Computed values

Within HSE06 on r²SCAN+rVV10 geometries, an unsupported 8-cation-layer ZrO<sub>2</sub> (001) slab cleaved from the centrosymmetric orthorhombic Pbcn phase (hkl relative to a 5.0 Å × 5.6 Å × 5.2 Å cell, unpassivated) (remark: not checked against measurements; the Pbcn crystal isn't quite a minimum; the film left that phase as it relaxed, and what it became depends on the search; the k-mesh can miss a band edge) is found to have a two-surface average ionization energy (IE) of 8.40 eV, an electron affinity averaged over both surfaces of 3.36 eV and a computed electronic band gap (counting any surface states) of 5.04 eV. Within r²SCAN+rVV10, a substrate-free HfO<sub>2</sub> film with a thickness of 2 cation layers, cut parallel to the (111) plane of the polar Pca21 crystal (polar axis: c, in-plane lattice: relaxed, areas: as cut, surfaces: bare, face labels: by as-cut polarization) (remark: not checked against measurements; the film left that phase as it relaxed, and what it became depends on the search; the k-mesh can miss a band edge) is found to have an ionization potential of the positively poled surface of 7.54 eV, an ionization potential of the negatively polarized surface of 7.54 eV, a P+ surface electron affinity of 2.60 eV, an EA of the negatively polarized surface of 2.60 eV and a computed electronic band gap (counting any surface states) of 4.94 eV. Within r²SCAN+rVV10, a freestanding (001)-oriented tetragonal Hf<sub>0.5</sub>Zr<sub>0.5</sub>O<sub>2</sub> (P42/nmc) thin film with a thickness of 6 cation layers (indexed on a 3.6 × 3.6 × 5.2 Å cell, Hf and Zr in alternate planes, at +1.5% biaxial strain, bare, held to its symmetry) (remark: the same calculation in HSE06 missed its lab check; keeps its phase only while its symmetry is held; the k-mesh can miss a band edge) is found to have a depth of the bulk valence band maximum below the average of the two surface vacuum levels of 8.00 eV.